DFT results

compound & symmetry & system & theory & result & observed \\
\hline
tetragonal CdZnO2 & No. 115 & - & DFT (PBEsol) & energy of formation -1.2 eV per atom & - \\
Heusler MnCo2Si & Fm-3m & +1% biaxial strain in the (001) plane & DFT (r2SCAN) & density of states within about 0.2 eV of the Fermi level 0.284 states/eV per atom; mean Fermi velocity 5.583 10⁵ m/s; spin polarisation near the Fermi level 98.47 %; largest spin moment on one atom 3.164 μB; energy relative to the unstrained cell 2.157 meV/atom; mean in-plane stress, positive in tension 3.289 GPa & unstrained MnCo2Si (Heusler, Fm-3m): ordered moment = 3.57 μB (for Mn) \\
trigonal CaCo2O6 & No. 162 & - & DFT (LDA) & density of states within about 0.2 eV of the Fermi level 0.627 states/eV per atom; spin polarisation near the Fermi level -70.71 %; largest spin moment on one atom 1.087 μB & - \\
rhombohedral Ti2CoAl3 & No. 166 & - & DFT (LDA) & density of states within about 0.2 eV of the Fermi level 1.067 states/eV per atom & - \\